Computed values

RhSbAs (P21/c), interstitial H, in the growth that favours it most | r²SCAN with HSE06 band edges | formation energy for E_F in the middle of the band gap 1.46 eV
β-gallium oxide (C2/m), Li_i defect | hybrid DFT (HSE06) | ε(+/0) − E_v 4.18 eV | donor ionization energy (+/0) 0.03 eV
SiC (silicon carbide) (P6_3mc), indium diffusing interstitially, 4H, q=+1 | DFT (r2SCAN) | barrier to migration along the (0 0 1) plane 3.24 eV | three-dimensional diffusion barrier (upper limit) 3.86 eV
(001)-oriented La2Co3 surface (Cmce), half a plane of Co termination above La | DFT (r2SCAN) | surface formation energy 1.00 J/m2